Computed values

amorphous phase of InGaZnO₄ (3 K/ps quench), O atom (bonded to 1 In and 2 Ga at 1.83 to 2.23 Å), quenched structure 2, no defects by HSE06 on r²SCAN geometries (remark: such values missed their lab check; a learned potential made the glass) -> quadrupole coupling C_Q of ¹⁷O 4.57 MHz